Calculated properties

PBEsol ΔSCF on r2SCAN+rVV10 geometries gives a surface F atom (bonded to Hf; 0.4 Å below the adsorbate-free surface's top heavy atom; one of 2 alike) beside intact adsorbed benzotriazole on fluorinated monoclinic HfO2(-111) with a surface F density of 18.3 × 10¹⁴ cm⁻² (surface concentration Γ = 0.76 nm⁻²) (remark: its lab check passed, but had no case like this; the surface is metastable, as it has a lower form; a bond of the surface opens) a F 1s BE (vs. E_vac of the adsorbate-free surface, one-point calibration to experiment) of 691.01 eV.